O-enriched TiN(001)/monoclinic ZrO₂(010)/TiN(001) heterostructure (O excess of 5.5 nm⁻²), Zr atom (bonded to 6 O at 2.00 to 2.46 Å and 1 Cl at 2.47 Å; bonded to the added Cl; 3.4 Å into the monoclinic ZrO2(010) from the electrode's outer plane) at Cl on O's site (2.1 Å into the monoclinic ZrO2(010) from the electrode's outer plane) in a stack; LAK ΔSCF on r2SCAN geometries (remark: atoms' shifts narrowly missed their lab check; one small model of the interface; a final state screened by an electron from the metal, up to 1 eV under the poorly screened one; the oxide's binding energies are probably too high); difference of the Zr 3d binding energy from that of gaseous ZrF4 (the solid's counted from the Fermi level, and the gas's from the vacuum level) -8.92 eV
metal-insulator-metal structure with Pt(111) electrodes and an amorphous ZrO₂ dielectric, Zr atom (bonded to 5 O at 2.01 to 2.46 Å and 1 Pt at 2.67 Å; 2.5 Å into the amorphous ZrO2 from the electrode's outer plane) in a stack; PBEsol ΔSCF on r2SCAN geometries (remark: atoms' shifts narrowly missed their lab check; one small model of the interface; the oxide's binding energies are probably too high); difference of the Zr 3d binding energy from that of gaseous ZrF4 (the solid's counted from the Fermi level, and the gas's from the vacuum level) -9.76 eV
(001) silicon with Hf₀.₅Zr₀.₅O₂ over an interlayer of SiO₂, mean line of the regular Zr atoms inside the amorphous Hf0.5Zr0.5O2 in a stack; HSE06 ΔSCF (remark: one small model of the interface); difference of the Zr 3d binding energy from that of gaseous ZrF4 (the solid's counted from the valence band maximum of Si, and the gas's from the vacuum level) -8.63 eV
slab of orthorhombic Hf₀.₅Zr₀.₅O₂ between the (001) faces of two tungsten electrodes, Zr atom (bonded to 6 O at 2.07 to 2.40 Å; 3.1 Å into the orthorhombic Hf0.5Zr0.5O2 from the electrode's outer plane that the polarization points away from) in a stack; PBEsol ΔSCF on r2SCAN geometries (remark: atoms' shifts narrowly missed their lab check; one small model of the interface; a final state screened by an electron from the metal, up to 1 eV under the poorly screened one; the oxide's binding energies are probably too high); difference of the Zr 3d binding energy from that of gaseous ZrF4 (the solid's counted from the Fermi level, and the gas's from the vacuum level) -9.31 eV